DFT results

## Sc-Ti-Nb compound ScTiNb (P4/nmm, #129)
DFT (r2SCAN) results
average Bader volume per Sc atom: 17.2 Å^3
average Bader volume per Ti atom: 22.3 Å^3
average Bader volume per Nb atom: 21.4 Å^3

## BiLa$_{4}$Sb$_{2}$Se (P2/m, #10)
r2SCAN+rVV10 results
mean ε2 over 800–2500 nm (interband only, no Drude term): 1.8

## Y-Pd-Ag compound Y$_{4}$Pd$_{2}$Ag (R-3m, #166)
DFT (r2SCAN) results
average Bader volume per Y atom: 18.2 Å^3
average Bader volume per Pd atom: 36.2 Å^3
average Bader volume per Ag atom: 27.2 Å^3

## Sc-Zr-Ag compound ScZr$_{2}$Ag (P4mm, #99)
DFT (r2SCAN) results
modulus of rigidity: 40.0 GPa
tensile modulus: 104 GPa
Poisson ratio (ν): 0.30
ρ: 6.37 g/cm^3
bulk modulus: 87.2 GPa
elastic anisotropy index Aᵁ: 1.1